{"compound": "Th4AgSe3", "space_group": "I4/mmm", "method": "r²SCAN+rVV10", "bulk modulus K [GPa]": 100}
{"compound": "Zr3GeO8", "space_group": "I-42m", "method": "r2SCAN", "bulk modulus K [GPa]": 218}
{"compound": "Cr7InBa8F40", "space_group": "P1", "method": "r²SCAN+U", "bulk modulus K [GPa]": 48}
{"compound": "InGa3O6", "space_group": "P-1", "method": "r2SCAN", "bulk modulus K [GPa]": 165}
{"compound": "Cu2ZnGeTeS3", "space_group": "Cm", "method": "r²SCAN+rVV10", "bulk modulus K [GPa]": 76}
{"compound": "strontium perrhenate (SrRe2O8)", "space_group": "P-3m1", "method": "r2SCAN", "bulk modulus K [GPa]": 16}
{"compound": "Ru16MgBa7O48", "space_group": "P31m", "method": "r2SCAN", "bulk modulus K [GPa]": 82}
{"compound": "MoTiZr", "space_group": "Imma", "method": "r2SCAN", "bulk modulus K [GPa]": 146}